Computed values

Compound	Space group	Theory	Formation energy [eV/atom]
RbAlO2	I-42d	rVV10	-2.77